tetragonal Si39C41 (P-42m) / r²SCAN / calculated VBM–CBM gap 1.55 eV